MgIn2Se4 (P-42m, No. 111) | LDA | V/N: 26.6 Å3/atom
Ti2N2O (C2/m, No. 12) | r²SCAN | V/N: 10.9 Å3/atom
Ta3IrNi2 (P4/mmm, No. 123) | SOGGA | V/N: 14.4 Å3/atom
Mg2InGa (P4/mmm) | GGA-PBEsol | V/N: 20.5 Å3/atom
Zn3S2Se (I-4m2) | r²SCAN | V/N: 20.6 Å3/atom
Y2Ir2In (Immm, No. 71), -3% biaxial strain in the (100) plane | LDA | V/N: 19.9 Å3/atom
Ag3Pt (I4/mmm) | LDA | V/N: 15.7 Å3/atom
TiRhAu (C2/c) | HSE | V/N: 15.4 Å3/atom